- W4CoAl7 in Imm2, on the lattice of Ti4CoAl7: GGA-PBE mean distance to the nearest neighbour 2.687 Å, mean distance from the W site to its 12 nearest neighbours 2.795 Å
- K3TaO8 in I-42m, +1.5% biaxial strain in the (001) plane, other dimensions held: r²SCAN mean distance to the nearest neighbour 1.847 Å, shortest distance from K to its first shell of neighbours 2.714 Å, longest distance from K to its first shell of neighbours 2.836 Å
- cubic Pd₂AuAg in Fm-3m, #225, lattice parameters set to Pd₂AuIn values: LDA mean distance to the nearest neighbour 2.746 Å, mean distance from the Ag site to its 8 nearest neighbours 2.746 Å
- niningerite (MgS), (001) in-plane biaxial strain of +3%, no out-of-plane cell relaxation: GGA-PBE mean distance to the nearest neighbour 2.612 Å, shortest distance from S to its first shell of neighbours 2.612 Å, longest distance from S to its first shell of neighbours 2.690 Å
- CuInSe2 in I-42d, on the lattice of CuGaSe2: GGA-PBE mean distance to the nearest neighbour 2.401 Å, mean distance from the In site to its 4 nearest neighbours 2.569 Å
- CdIn2O4 in Fd-3m, on the lattice of MnIn2O4: GGA-PBEsol mean distance to the nearest neighbour 2.139 Å, mean distance from the Cd site to its 4 nearest neighbours 2.137 Å
- orthorhombic In₂AlNAs₂ in Imm2, #44, strained +1.2% in shear between [001] and [010]: r²SCAN mean distance to the nearest neighbour 2.328 Å, shortest distance from In to its first shell of neighbours 2.295 Å, longest distance from In to its first shell of neighbours 2.583 Å
- trigonal TaAsF in P3m1, #156, lattice parameters set to TaPF values: PBE+D3(BJ) mean distance to the nearest neighbour 2.348 Å, mean distance from the As site to its 3 nearest neighbours 2.545 Å
- ReSSe, sheet, on the lattice of WSSe: r²SCAN mean distance to the nearest neighbour 2.428 Å, height between the outermost atoms 3.171 Å, mean distance from the Re site to its 6 nearest neighbours 2.458 Å
- hexagonal Ti₂SiGe in P-6m2, #187, (11-20) in-plane biaxial strain of +2%, no out-of-plane cell relaxation: GGA-PBEsol mean distance to the nearest neighbour 2.599 Å, shortest distance from Ti to its first shell of neighbours 2.587 Å, longest distance from Ti to its first shell of neighbours 2.640 Å
- NbMoS₄, 2D slab, +3% in-plane uniaxial strain perpendicular to the shortest lattice vector, other dimensions fixed: GGA-PBEsol mean distance to the nearest neighbour 2.419 Å, height between the outermost atoms 3.083 Å, shortest distance from Mo to its first shell of neighbours 2.410 Å, longest distance from Mo to its first shell of neighbours 2.422 Å
- rhombohedral InScO₃ in R3c, #161, lattice parameters set to GaScO₃ values: GGA-PBE mean distance to the nearest neighbour 2.001 Å, mean distance from the In site to its 6 nearest neighbours 2.137 Å
- hexagonal-diamond Ge, (10-10) in-plane biaxial strain of +3.6%, no out-of-plane cell relaxation: GGA-PBEsol mean distance to the nearest neighbour 2.488 Å, shortest distance from Ge to its first shell of neighbours 2.488 Å, longest distance from Ge to its first shell of neighbours 2.547 Å
- tetragonal Sr₂TiBiO₆ in P4/mmm, #123, lattice parameters set to Sr₂TiNbO₆ values: LDA mean distance to the nearest neighbour 2.068 Å, mean distance from the Bi site to its 6 nearest neighbours 2.035 Å
- tetragonal Ti₂TaNi₂Al₁₁ in P4mm, #99, (100) in-plane biaxial strain of +3%, no out-of-plane cell relaxation: GGA-PBE mean distance to the nearest neighbour 2.738 Å, shortest distance from Ni to its first shell of neighbours 2.572 Å, longest distance from Ni to its first shell of neighbours 2.995 Å
- trigonal HfMoSe₃Te in P3m1, #156, strained +2.25% in shear between [11-20] and [0001]: r²SCAN+rVV10 mean distance to the nearest neighbour 2.637 Å, shortest distance from Te to its first shell of neighbours 2.871 Å, longest distance from Te to its first shell of neighbours 2.879 Å
- WP2 in C2/m, +2% biaxial strain in the (100) plane, other dimensions held: GGA-PBEsol mean distance to the nearest neighbour 2.404 Å, shortest distance from P to its first shell of neighbours 2.210 Å, longest distance from P to its first shell of neighbours 2.788 Å
- trigonal SnPb₂SeTe₂ in P-3m1, #164, +2.4% axial strain along [11-20] at fixed cross-section: r²SCAN mean distance to the nearest neighbour 3.143 Å, shortest distance from Pb to its first shell of neighbours 3.102 Å, longest distance from Pb to its first shell of neighbours 3.288 Å
- tetragonal YGa₂InN₄ in I-4m2, #119, lattice parameters set to YSc₂InN₄ values: GGA-PBEsol mean distance to the nearest neighbour 2.167 Å, mean distance from the Ga site to its 6 nearest neighbours 2.252 Å
- Sc₂SSeTe, 2D slab: GGA-PBE mean distance to the nearest neighbour 2.660 Å, height between the outermost atoms 6.371 Å, lattice constant a 3.952 Å, mean distance from the Sc site to its 3 nearest neighbours 2.565 Å
- monoclinic Pt₂AuAg in P2/m, #10, strained +3.6% in shear between [010] and [001]: GGA-PBEsol mean distance to the nearest neighbour 2.775 Å, shortest distance from Au to its first shell of neighbours 2.775 Å, longest distance from Au to its first shell of neighbours 2.885 Å
- hexagonal HCdOCl in P6₃mc, #186, +2.4% axial strain along [11-20] at fixed cross-section: GGA-PBE mean distance to the nearest neighbour 1.748 Å, shortest distance from Cl to its first shell of neighbours 2.713 Å, longest distance from Cl to its first shell of neighbours 2.879 Å
- AlZrCN in P4/mmm, +1.5% biaxial strain in the (001) plane, other dimensions held: GGA-PBEsol mean distance to the nearest neighbour 2.242 Å, shortest distance from Al to its first shell of neighbours 2.242 Å, longest distance from Al to its first shell of neighbours 2.264 Å
- tetragonal CdSnSSe in P4/mmm, #123, lattice parameters set to PbSnSSe values: GGA-PBE mean distance to the nearest neighbour 3.012 Å, mean distance from the Cd site to its 6 nearest neighbours 3.023 Å
- orthorhombic KLaPt₂Sb₂ in Pmm2, #25, (001) in-plane biaxial strain of -1.5%, no out-of-plane cell relaxation: GGA-PBE mean distance to the nearest neighbour 2.866 Å, shortest distance from K to its first shell of neighbours 3.429 Å, longest distance from K to its first shell of neighbours 3.468 Å
- trigonal TiMo₃CN₃ in P3m1, #156, (0001) in-plane biaxial strain of +1.6%, no out-of-plane cell relaxation: r²SCAN mean distance to the nearest neighbour 2.175 Å, shortest distance from Mo to its first shell of neighbours 2.155 Å, longest distance from Mo to its first shell of neighbours 2.269 Å
- trigonal MnRuCo₂Pb₂ in P-3m1, #164, +1.5% axial strain along [1-100] at fixed cross-section: GGA-PBE mean distance to the nearest neighbour 2.686 Å, shortest distance from Pb to its first shell of neighbours 2.645 Å, longest distance from Pb to its first shell of neighbours 3.078 Å
- tetragonal Ca₂Mn₂N in P4/mmm, #123, (001) in-plane biaxial strain of +1%, no out-of-plane cell relaxation: GGA-PBE mean distance to the nearest neighbour 2.404 Å, shortest distance from Mn to its first shell of neighbours 1.872 Å, longest distance from Mn to its first shell of neighbours 3.168 Å
- tetragonal In₃PSb₂ in I-4m2, #119, lattice parameters set to In₃AsSb₂ values: GGA-PBE mean distance to the nearest neighbour 2.780 Å, mean distance from the P site to its 4 nearest neighbours 2.691 Å
- tetragonal Co₄Hf₄Ge₇ in I4/mmm, #139, (001) in-plane biaxial strain of +1%, no out-of-plane cell relaxation: GGA-PBE mean distance to the nearest neighbour 2.553 Å, shortest distance from Ge to its first shell of neighbours 2.450 Å, longest distance from Ge to its first shell of neighbours 3.153 Å
- monoclinic Sn₃GeSi₂N₈ in Pm, #6, (001) in-plane biaxial strain of +1.5%, no out-of-plane cell relaxation: GGA-PBE mean distance to the nearest neighbour 1.856 Å, shortest distance from Sn to its first shell of neighbours 2.007 Å, longest distance from Sn to its first shell of neighbours 2.103 Å
- rock-salt VC in Fm-3m, +2% biaxial strain in the (001) plane, other dimensions held: r²SCAN mean distance to the nearest neighbour 2.074 Å, shortest distance from C to its first shell of neighbours 2.074 Å, longest distance from C to its first shell of neighbours 2.116 Å